Formula & Case & Theory & Remark & Barrier to domain-wall motion in the defect-free reference, same wall area [eV] \\
\hline
Al on the Zr sublattice paired with a missing O atom at the 180° ferroelectric domain wall on (010) in polar orthorhombic (Pca2₁) ZrO$_{2}$ & with the tetragonal pattern reversed and the polar layers in register, which is locally Pbca, charge +1, defect at (0, 0, 0) and (0.25, -0.25, -0.25) of the non-polar parent's cell, 3-fold O site, one defect per 54 Å² of wall, wall moving with oxygen crossing the cation plane & r2SCAN on r2SCAN+rVV10 geometries & not checked against measurements & 0.688 \\